Simulation summary

We ran LDA on r2SCAN+rVV10 geometries on (001)-oriented polar orthorhombic Hf0.5Zr0.5O2 (space group Pca2_1) between short-circuited (110)-oriented molybdenum electrodes (8 cation planes thick, ordered alloy, bcc Mo strained to fit the film, abrupt single-domain model, polarization counted from cubic fluorite, with Zn in place of all the outermost cations and 1 O removed for each outermost cation at its top interface, polarized away from the top interface) (remark: the same calculation in HSE06 missed its lab check) and found that its electron barrier (interface that the polarization points away from) is 2.07 eV, its electron barrier (interface that the polarization points toward) is 1.08 eV, its hole barrier (interface that the polarization points away from) is 1.94 eV and its hole barrier (interface that the polarization points toward) is 2.93 eV.

When FE Hf0.5Zr0.5O2(111) (Pca2_1) between (111)-oriented platinum plates with no voltage across them (6 cation planes thick, ordered alloy, fcc Pt strained to fit the film, abrupt single-domain model, polarization counted from cubic fluorite, with 1/2 O added for each outermost cation at its top interface, polarized toward the top interface) is calculated with HSE06 band edges on the r2SCAN+rVV10 line-up (remark: this method missed its lab check; an electrode reconstructed; the film became distorted at an interface), the electron barrier (interface that the polarization points away from) is 3.08 eV, the electron barrier (interface that the polarization points toward) is 4.01 eV, the hole barrier (interface that the polarization points away from) is 2.72 eV and the hole barrier (interface that the polarization points toward) is 1.79 eV.

When a tetragonal P4mm KNbO3(001) ferroelectric capacitor with V(001) electrodes under short-circuit boundary conditions (16 cation planes thick, ending in NbO2 below and KO above, bcc V strained to fit the film, abrupt single-domain model, polarized away from the top interface) is calculated with PBEsol on r2SCAN+rVV10 geometries (remark: the same calculation in HSE06 missed its lab check; the electrode is strained by up to 5.8%; sensitive to the k-mesh; carriers spilled into the film in r2SCAN+rVV10, so barriers and fields reflect a pinned band edge, not the interface), the electron barrier (interface that the polarization points away from) is -0.41 eV, the electron barrier (interface that the polarization points toward) is -0.26 eV, the hole barrier (interface that the polarization points away from) is 1.96 eV and the hole barrier (interface that the polarization points toward) is 1.81 eV.

When (001)-oriented polar orthorhombic ZrO2 (space group Pca2_1) between short-circuited (110)-oriented chromium electrodes (8 cation monolayers, bcc chromium epitaxially strained to the film, atomically sharp interfaces, single domain, P measured from cubic fluorite) is calculated with RPBE on r2SCAN+rVV10 geometries (remark: the same calculation in HSE06 missed its lab check), the electron barrier (interface that the polarization points away from) is 1.18 eV, the electron barrier (interface that the polarization points toward) is 1.03 eV, the hole barrier (interface that the polarization points away from) is 2.79 eV and the hole barrier (interface that the polarization points toward) is 2.93 eV.